SnGeIn2S5 (R3m, no. 160) | rVV10 | D_calc: 4.517 g cm⁻³ | avg. NN distance rNN: 2.621 Å | lattice constant a: 3.884 Å | unit-cell edge length c: 49.07 Å | In-site bond length averaged over the 6 nearest neighbours: 2.728 Å
Ru4Al3Ge (P4/mmm, no. 123) | PBEsol | D_calc: 8.755 g cm⁻³ | avg. NN distance rNN: 2.563 Å | lattice constant a: 2.982 Å | unit-cell edge length c: 11.90 Å | mean first-shell distance ⟨R⟩ for the Ru site: 2.688 Å
Ag5H4F (R-3m, no. 166) | r2SCAN | D_calc: 8.368 g cm⁻³ | avg. NN distance rNN: 2.113 Å | lattice constant a: 3.162 Å | unit-cell edge length c: 38.67 Å | Ag-site bond length averaged over the 6 nearest neighbours: 2.255 Å
In7AlSb8 (R3m, no. 160) | r2SCAN | D_calc: 5.435 g cm⁻³ | avg. NN distance rNN: 2.804 Å | lattice constant a: 4.604 Å | unit-cell edge length c: 90.12 Å | Sb-site bond length averaged over the 4 nearest neighbours: 2.819 Å
Cu3YAl2O6 (C2/m, no. 12) | HSE06 | D_calc: 5.141 g cm⁻³ | avg. NN distance rNN: 1.897 Å | lattice constant a: 5.308 Å | lattice parameter b: 9.203 Å | unit-cell edge length c: 5.946 Å | cell angle beta (conventional cell): 107.2 deg
L10 VIr | r2SCAN | D_calc: 14.80 g cm⁻³ | avg. NN distance rNN: 2.657 Å | lattice constant a: 2.738 Å | unit-cell edge length c: 3.641 Å | Ir-site bond length averaged over the 12 nearest neighbours: 2.684 Å; vs measured: a = 2.74, c = 3.68 Å (tetragonally distorted CsCl type)
Mg3ZnSi4O12 (C2, no. 5) | r2SCAN | D_calc: 2.641 g cm⁻³ | avg. NN distance rNN: 1.682 Å | lattice constant a: 10.91 Å | lattice parameter b: 10.80 Å | unit-cell edge length c: 5.451 Å | cell angle beta (conventional cell): 120.0 deg
Ta2VRu3Co3Pt3 (P-1) | r2SCAN | D_calc: 15.06 g cm⁻³ | avg. NN distance rNN: 2.602 Å | lattice constant a: 5.264 Å | lattice parameter b: 5.409 Å | unit-cell edge length c: 6.560 Å | average nearest-neighbor distance around V (CN = 12): 2.659 Å
antifluorite Mg2Si, uniaxial strain ∥ [001]: +2.4% | HSE06 | D_calc: 1.968 g cm⁻³ | avg. NN distance rNN: 2.760 Å | shortest Mg–neighbor distance in the first coordination shell: 2.760 Å | maximum first-shell bond length around magnesium: 2.760 Å | average transverse strain: -0.356 %; vs measured: unstrained Mg2Si (cubic, Fm-3m): density = 1.99 g/cm³ (298 K)
ZnCd2S3 (Cmc2_1, no. 36) | r2SCAN | D_calc: 4.596 g cm⁻³ | avg. NN distance rNN: 2.405 Å | lattice constant a: 12.13 Å | lattice parameter b: 7.008 Å | unit-cell edge length c: 6.569 Å | average nearest-neighbor distance around Zn (CN = 4): 2.340 Å
Ga3PAs2 (I4/mmm, no. 139) | r2SCAN | D_calc: 5.939 g cm⁻³ | avg. NN distance rNN: 2.582 Å | lattice constant a: 3.718 Å | unit-cell edge length c: 15.78 Å | Ga-site bond length averaged over the 6 nearest neighbours: 2.630 Å
PbMg2S2Se (Cmc21) | HSE06 | D_calc: 4.083 g cm⁻³ | avg. NN distance rNN: 2.539 Å | lattice constant a: 13.34 Å | lattice parameter b: 7.569 Å | unit-cell edge length c: 6.429 Å | Mg-site bond length averaged over the 6 nearest neighbours: 2.978 Å
PbI2 (Pnma, no. 62) | PBEsol | D_calc: 6.878 g cm⁻³ | avg. NN distance rNN: 3.155 Å | lattice constant a: 8.600 Å | lattice parameter b: 4.925 Å | unit-cell edge length c: 10.51 Å | mean first-shell distance ⟨R⟩ for the I site: 3.332 Å; vs measured: PbI2 (P-3m1): density = 6.2 g/cm³ (300 K)
NiPt3Si8 (Pm-3m, no. 221) | r2SCAN | D_calc: 7.878 g cm⁻³ | avg. NN distance rNN: 2.402 Å | lattice constant a: 5.678 Å | Ni-site bond length averaged over the 8 nearest neighbours: 2.373 Å
CoO (P4_2/mmc, no. 131) | PBEsol | D_calc: 6.776 g cm⁻³ | avg. NN distance rNN: 1.854 Å | lattice constant a: 2.672 Å | unit-cell edge length c: 5.144 Å | Co-site bond length averaged over the 4 nearest neighbours: 1.854 Å; vs measured: CoO (cubic, Fm-3m): density = 6.43 g/cm³
La2PtCu (Amm2, no. 38) | r2SCAN | D_calc: 8.815 g cm⁻³ | avg. NN distance rNN: 2.960 Å | lattice constant a: 4.560 Å | lattice parameter b: 4.017 Å | unit-cell edge length c: 11.03 Å | Pt-site bond length averaged over the 9 nearest neighbours: 3.049 Å
W2Cu (P-3m1) | r2SCAN | D_calc: 16.20 g cm⁻³ | avg. NN distance rNN: 2.596 Å | lattice constant a: 4.434 Å | unit-cell edge length c: 2.596 Å | Cu-site bond length averaged over the 14 nearest neighbours: 2.855 Å
Tl3SeCl (C2/m, no. 12) | r2SCAN+rVV10 | D_calc: 7.713 g cm⁻³ | avg. NN distance rNN: 3.027 Å | lattice constant a: 12.17 Å | lattice parameter b: 4.182 Å | unit-cell edge length c: 12.48 Å | cell angle beta (conventional cell): 99.53 deg
Hf2TiIr9 (P-3m1, no. 164) | r2SCAN | D_calc: 19.69 g cm⁻³ | avg. NN distance rNN: 2.742 Å | lattice constant a: 5.538 Å | unit-cell edge length c: 6.779 Å | average nearest-neighbor distance around Ti (CN = 12): 2.750 Å | average nearest-neighbor distance around Hf (CN = 12): 2.778 Å
Ta6Ag3Au (Amm2) | r2SCAN | D_calc: 15.22 g cm⁻³ | avg. NN distance rNN: 2.810 Å | lattice constant a: 4.760 Å | lattice parameter b: 4.759 Å | unit-cell edge length c: 15.47 Å | average nearest-neighbor distance around Au (CN = 14): 3.025 Å
BiSb3S4Br4 (P1, no. 1) | r2SCAN+D3(BJ) | D_calc: 5.163 g cm⁻³ | avg. NN distance rNN: 2.656 Å | lattice constant a: 6.353 Å | lattice parameter b: 7.227 Å | unit-cell edge length c: 7.917 Å | average nearest-neighbor distance around Sb (CN = 5): 2.752 Å
Sr2Ru4Ge2AsP (Amm2, no. 38) | r2SCAN | D_calc: 7.311 g cm⁻³ | avg. NN distance rNN: 2.540 Å | lattice constant a: 5.961 Å | lattice parameter b: 5.958 Å | unit-cell edge length c: 10.62 Å | average nearest-neighbor distance around P (CN = 4): 2.297 Å
MgNaN (Ama2, no. 40) | r2SCAN | D_calc: 2.023 g cm⁻³ | avg. NN distance rNN: 2.059 Å | lattice constant a: 6.128 Å | lattice parameter b: 5.870 Å | unit-cell edge length c: 5.596 Å | mean first-shell distance ⟨R⟩ for the Na site: 2.226 Å
HfMoSi (P-62m) | r2SCAN | D_calc: 10.20 g cm⁻³ | avg. NN distance rNN: 2.622 Å | lattice constant a: 7.032 Å | unit-cell edge length c: 3.450 Å | Hf-site bond length averaged over the 11 nearest neighbours: 2.889 Å